Computed values

Calculations on n-type carriers in Sc2Ir5SiB2 [P4/mbm, tetragonal] with r²SCAN + spin-orbit coupling (remark: The undoped crystal's own electrons and holes change the coefficient by 10 μV/K or more up to 10²¹ per cm³ at 300 K, up to 10²¹ at 600 K and up to 10²¹ at 900 K, and the second set's often at heavier doping and lower temperature too. Those values hang on the overlap, and on giving electrons and holes the same relaxation time. r2SCAN can close a real gap. HSE06 gives these bands no gap) yield a maximum S²σ/τ at 300 K of 7.7 ×10¹⁰ W/(m K² s), a maximum S²σ/τ at 600 K of 28 ×10¹⁰ W/(m K² s) and a maximum S²σ/τ at 900 K of 52 ×10¹⁰ W/(m K² s).
Calculations on Cu2HgSiSe2S2 [C2, monoclinic] with r²SCAN (remark: signs depend on the cell's orientation) yield a piezoelectric stress coefficient e14 of 0.08 C/m², a piezoelectric stress coefficient e16 of 0.19 C/m², a piezoelectric stress coefficient e21 of 0.45 C/m², a piezoelectric stress coefficient e22 of 0.08 C/m², a piezoelectric stress coefficient e23 of -0.29 C/m² and a piezoelectric stress coefficient e25 of -0.28 C/m².
Calculations on free holes in LaPdSb [P6_3/mmc, hexagonal] with HSE06 + spin-orbit coupling yield a 900 K Seebeck coefficient when doped to 1e+18 carriers per cubic centimeter of -7 uV/K, a 900 K Seebeck coefficient when doped to 1e+19 carriers per cubic centimeter of -6 uV/K and a 900 K Seebeck coefficient when doped to 1e+20 carriers per cubic centimeter of 4 uV/K.
Calculations on Y3Cu4Ge4 [Immm, orthorhombic] with r²SCAN yield an electrical resistivity along the a axis at 300 K of 14 micro-ohm cm, a 300 K resistivity in the b direction of 24 micro-ohm cm and a resistivity ρc at T = 300 K of 34 micro-ohm cm.